Calculated properties

optB88-vdW predicts that trigonal ordered Hf0.5Zr1.5SnN (space group P3m1, No. 156) has a DOS near EF (about ±0.2 eV) of 0.435 states/eV per atom.

hybrid DFT (HSE06) predicts that trigonal Sc-Au-Ga compound Sc2AuGa3 (space group P3m1, No. 156) has a mean atomic volume of 18.4 Å3/atom.

SevenNet-l3i5 (machine-learned potential) gives monoclinic ordered K1.5Rb0.5AuP (space group Pm, No. 6) an arithmetic mean of the Voigt and Reuss shear moduli of 7.50 GPa, a VRH-averaged elastic modulus E of 19.81 GPa, a highest zone-center phonon frequency of the computed cell of 300.7 1/cm, a VRH Poisson's ratio of 0.321, a longitudinal wave velocity of the polycrystalline aggregate of 2.504 km/s and a transverse wave speed cT in a polycrystalline solid of 1.285 km/s.

DFT (r2SCAN) predicts that rhombohedral Pd (space group R-3m, No. 166) has a c-axis resistivity scaling figure of merit (ρ0λ) of 8.083 10⁻¹⁶ Ω m².

DFT (r2SCAN) predicts that rhombohedral Cs2O8PbSe2 (space group R-3m, No. 166) has a relative permittivity εr (electronic contribution, averaged over directions) of 3.114, a mean long-wavelength refractive index of 1.765 and a birefringence Δn (ne − no) of -0.073.

hybrid DFT (HSE06) predicts that hexagonal Ti-Co-Ir compound Ti3Co2Ir3 (space group P-62m, No. 189) has a mean atomic volume of 13.5 Å3/atom.

r2SCAN+rVV10 predicts that MgPb2SnTe2S2 (space group P2/m) has a mean atomic volume of 27.8 Å3/atom.

TM gives trigonal ordered ZrPtSe3.5Te0.5 (space group P3m1, No. 156) (+1.5% [1-100] uniaxial strain) a DOS near EF (about ±0.4 eV) of 0.250 states/eV per atom.

HLE17 predicts that Ta2Mn2Ir3Rh (space group Fmmm) has a DOS near EF (about ±0.2 eV) of 0.570 states/eV per atom, a spin polarization near EF of -75.97 % and a largest local spin magnetic moment μ_spin of 3.980 μB.

WC predicts that NaLiS (space group P4/nmm) has a me* of 0.31 mₑ.

DFT (r2SCAN) predicts that orthorhombic magnesium titanium nitride MgTiN2 (space group Pnma, No. 62) has a length of lattice vector a of 6.074 angstrom, a length of lattice vector b of 4.258 angstrom, a unit-cell edge length c of 7.076 angstrom, a density of 3.637 g/cc and a nearest-neighbor distance averaged over all atoms of 1.972 angstrom.

LAK gives rhombohedral As2SSe2 (space group R-3m, No. 166) ((0001) in-plane biaxial strain of +3%) a calculated electronic band gap of 0.53 eV. In the lab, unstrained As2SSe2 (amorphous) shows an optical gap of 1.94 eV.

DFT (PBEsol) gives orthorhombic Ag-Ga-Sn compound AgGaSn (space group Fmmm, No. 69) an E_form of 0.02 eV/atom.

hybrid DFT (HSE06) gives tetragonal Co-Ni-Au-Sn compound CoNiAu2Sn8 (space group I4/mmm, No. 139) a calculated electronic band gap of 0.00 eV.

DFT (PBEsol) predicts that tetragonal BC3Ti3 (space group P4/mmm, No. 123) (with the lattice vectors of Sc3BC3) has a nearest-neighbor distance averaged over all atoms of 1.864 angstrom and a mean first-shell distance ⟨R⟩ for the Ti site of 2.304 angstrom.

RPA@r2SCAN predicts that GaB3N4 (space group P-43m) has an E_form of -0.79 eV/atom.